* 3C-SiC, Au_Si defect, neutral defect with 3 unpaired electrons: r2SCAN + T-matrix and Boltzmann transport (remark: this method missed its lab check; leaves out scattering by the defect's spin or reorientation) lattice contribution to the thermal conductivity at 300 K with 1 × 10¹⁷ defects per cm³ 501 W/(m·K), k_L (300 K, defect conc. 1e18 cm⁻³) 480 W/(m·K), κ_ph (T = 300 K, n_def = 1 × 10¹⁹ cm⁻³) 384 W/(m·K), k_ph (300 K, defect conc. 1e20 cm⁻³) 174 W/(m·K)
* rhombohedral GaInZnO4 (R3m, No. 160), O vacancy, 1×10^20 uncharged defects per cm³ at O positions with 1 Ga and 3 In in the first shell, ordered lattice, mean over all directions: HSE06 (partly with r2SCAN force constants) + T-matrix and Boltzmann transport (remark: the same calculation in r2SCAN missed its lab check; the real, disordered material conducts heat much less well; a lower structure may have been missed; this charge state may not be the stable one) 300 K lattice thermal conductivity with phonon MFPs boundary-limited to 20 nm 4.91 W/(m·K), 300 K lattice thermal conductivity with phonon MFPs boundary-limited to 100 nm 7.82 W/(m·K), 300 K lattice thermal conductivity with phonon MFPs boundary-limited to 1000 nm 12.4 W/(m·K)
* 2H-AlN, Cl_N defect, [defect] = 1×10²⁰ cm⁻³, q = +2, ignoring scattering from mobile carriers: HSE06 (partly with r2SCAN force constants) + T-matrix and Boltzmann transport (remark: the same calculation in r2SCAN missed its lab check on dopants that give free carriers; the defect's scattering is probably a little low) 300 K lattice thermal conductivity k_⊥c 171 W/(m·K), κ_L ∥ c at 300 K 161 W/(m·K)
* beta-Ga2O3, Be_Ga defect, 1 × 10²⁰ defects per cm³ on tetrahedral gallium sites, each of charge -1, excluding scattering by free electrons and holes, mean over crystal directions: r2SCAN + T-matrix and Boltzmann transport (remark: this method missed its lab check on dopants that give free carriers; the defect's scattering is probably a little low; the change in the bonds probably reaches beyond the atoms calculated) 300 K lattice thermal conductivity with phonon MFPs boundary-limited to 20 nm 5.63 W/(m·K), 300 K lattice thermal conductivity with phonon MFPs boundary-limited to 100 nm 9.19 W/(m·K), 300 K lattice thermal conductivity with phonon MFPs boundary-limited to 1000 nm 14.1 W/(m·K)
* cubic BAs (F-43m, No. 216), Sn_As defect, charge state -1, free-carrier scattering neglected: PBEsol (partly with r2SCAN force constants) + T-matrix and Boltzmann transport (remark: the same calculation in r2SCAN missed its lab check on dopants that give free carriers) lattice contribution to the thermal conductivity at 300 K with 1 × 10¹⁷ defects per cm³ 1240 W/(m·K), k_L (300 K, defect conc. 1e18 cm⁻³) 1120 W/(m·K), κ_ph (T = 300 K, n_def = 1 × 10¹⁹ cm⁻³) 622 W/(m·K), k_ph (300 K, defect conc. 1e20 cm⁻³) 192 W/(m·K), κ_L at 300 K with 1 × 10²¹ defects/cm³ 72.8 W/(m·K)